ordered Ge1.5Si1.5N4 (space group R3, rhombohedral), +0.75% biaxial strain in the (0001) plane; GGA-PBE; strain perpendicular to the (0001) plane -0.341 %
NiPSe3 (space group R3, rhombohedral), +1.5% biaxial strain in the (0001) plane; r²SCAN+rVV10; strain perpendicular to the (0001) plane -0.935 %
ordered Mg0.5Zn0.5O (space group P3m1, trigonal), +2.4% biaxial strain in the (0001) plane; GGA-PBE; strain perpendicular to the (0001) plane -2.769 %
Mo2SSe2Te (space group P3m1, trigonal), +1.5% biaxial strain in the (0001) plane; PBE+D3(BJ); strain perpendicular to the (0001) plane -0.583 %
Sc2Y2AlN5 (space group R3m, rhombohedral), +1.5% biaxial strain in the (0001) plane; GGA-PBEsol; strain perpendicular to the (0001) plane -0.716 %
Li2TaNbO6 (space group R-3), -2.4% biaxial strain in the (0001) plane; GGA-PBEsol; strain perpendicular to the (0001) plane 1.780 %
Mg2ZnO3 (space group P-6m2, hexagonal), +0.5% biaxial strain in the (0001) plane; r2SCAN meta-GGA; strain perpendicular to the (0001) plane -0.393 %
rhombohedral SbI3 (space group R-3), +3% biaxial strain in the (0001) plane; PBE+D3(BJ); strain perpendicular to the (0001) plane -1.855 %
NbWMo2S8 (space group P3m1), +2% biaxial strain in the (0001) plane; PBE+D3(BJ); strain perpendicular to the (0001) plane -0.561 %
WSSe (space group P-3m1, trigonal), +3% biaxial strain in the (0001) plane; PBE+D3(BJ); strain perpendicular to the (0001) plane -1.024 %
Si6CGe5 (space group P3m1, trigonal), -0.8% biaxial strain in the (0001) plane; GGA-PBE; strain perpendicular to the (0001) plane 0.313 %
NaBiS2 (space group R-3m, rhombohedral), -0.5% biaxial strain in the (0001) plane; GGA-PBE; strain perpendicular to the (0001) plane 0.403 %
Al2PAs (space group R3m), +2.4% biaxial strain in the (0001) plane; GGA-PBEsol; strain perpendicular to the (0001) plane -1.262 %
PbSiGe2 (space group P3m1), +1.6% biaxial strain in the (0001) plane; GGA-PBE; strain perpendicular to the (0001) plane -0.835 %
GaBNP (space group P-6m2, hexagonal), +0.5% biaxial strain in the (0001) plane; PBE+D3(BJ); strain perpendicular to the (0001) plane -0.256 %
Ta2WMoSe8 (space group P3m1, trigonal), +1.5% biaxial strain in the (0001) plane; PBE+D3(BJ); strain perpendicular to the (0001) plane -0.492 %